How well do first-principles methods describe stannite-type Cu2HgSiTe4?

### Density
| source | value | notes |
|---|---|---|
| r2SCAN | 6.418 g/cm³ | calculated |
| HSE06 | 6.378 g/cm³ | calculated |
| HSEsol | 6.61 g/cm³ | calculated |
| PBEsol | 6.552 g/cm³ | calculated |
| r2SCAN+rVV10 | 6.53 g/cm³ | calculated |
| r2SCANh | 6.44 g/cm³ | calculated |
| measured | 6.5416 g/cm³ | tetragonal, calculated from X-ray cell |
| measured | 6.551 g/cm³ | stannite, 300 K, X-ray |

### Lattice constant a
| source | value | notes |
|---|---|---|
| HSE06 | 6.152 Å | calculated |
| PBEsol | 6.113 Å | calculated |
| PBE | 6.223 Å | calculated |
| r2SCAN | 6.152 Å | calculated |
| measured | 6.092 Å | stannite, 300 K |
| measured | 6.095 Å | tetragonal |

### Melting point
| source | value | notes |
|---|---|---|
| r2SCAN | 784.4 K | calculated |
| measured | 898 K | - |